compound	symmetry	method	result
SnIn3Ba2	Cm	r2SCAN meta-GGA	elastic tensor component C46 0.4 GPa
InFe4Y4	C2/m	r2SCAN meta-GGA	elastic tensor component C11 90.6 GPa; elastic tensor component C12 46.3 GPa; elastic tensor component C13 41.3 GPa; elastic tensor component C22 115 GPa; elastic tensor component C23 54.9 GPa; elastic tensor component C33 95.9 GPa
Al2ZnPt3	P4/mmm	r2SCAN meta-GGA	volume-specific absorption cross-section σ_abs/V of a small sphere in H₂O (400–700 nm) 19 μm²/μm³; volume-specific absorption cross-section σ_abs/V of a small sphere in H₂O (700–1350 nm) 6.8 μm²/μm³
Ta3NbC	C2/m	r2SCAN meta-GGA	volume-specific absorption cross-section σ_abs/V of a small sphere in H₂O (400–700 nm) 14 μm²/μm³; volume-specific absorption cross-section σ_abs/V of a small sphere in H₂O (700–1350 nm) 4.4 μm²/μm³